Computed values

crystal & case & method & remark & result \\
\hline
V_O + 2H defect close to the Al$_2$O$_3$/GaN(0001) interface & 1.1 Å from the Ga-face GaN (0001) interface (interface 1) into the amorphous Al$_2$O$_3$ & r²SCAN & one site in one model; the same calculation in HSE06 missed its lab check & Fermi level position above the GaN VBM where the stable charge state changes between +2 and 0 1.72 eV \\
N on O's site near the interface of SiO2 on the polar faces of GaN & 2.6 Å into the amorphous SiO2 from interface 2, the N face, (000-1), of GaN against SiO2, at a site bonded to 2 Si & TASK & one site in one model; the same calculation in HSE06 missed its lab check & Fermi level position above the GaN VBM where the stable charge state changes between +1 and 0 0.36 eV; Fermi level position above the GaN VBM where the stable charge state changes between 0 and -1 1.41 eV \\